First-principles data

When a surface Si atom (bonded to O and 2 Si, and to O of the adsorbate; 1.4 Å below the adsorbate-free surface's top heavy atom) beside reacted benzaldehyde (inserted into a surface Si-Si bond) on Si(100)-2×1 surface saturated with H–Si–Si–OH dimers, all oriented the same way within a row (surface coverage 0.85 nm⁻²) is calculated with PBEsol ΔSCF on r2SCAN+rVV10 geometries (remark: its lab check passed, but had no case like this; other products may be lower), the Si 2p3/2 core ionization energy (relative to the vacuum level of the surface with no adsorbate, calibrated using one experimental peak) is 105.18 eV and the Si 2p3/2 binding energy shift relative to the substrate peak is 1.47 eV.
When a surface Si atom (bonded to 2 O and C, and to O of the adsorbate; 1.8 Å below the adsorbate-free surface's top heavy atom) beside reacted benzaldehyde (turned into C8H9O (with CH3 from the slab, on Si)) on amorphous SiO₂ with a surface Si-CH₃ density of 4.1 nm⁻² (surface coverage 0.69 nm⁻²) is calculated with PBEsol ΔSCF on r2SCAN+rVV10 geometries (remark: its lab check passed, but had no case like this; one small patch, and a learned potential made the glass; other products may be lower), the Si 2p3/2 core ionization energy (relative to the vacuum level of the surface with no adsorbate, calibrated using one experimental peak) is 106.83 eV and the Si 2p3/2 binding energy shift relative to the substrate peak is -1.00 eV.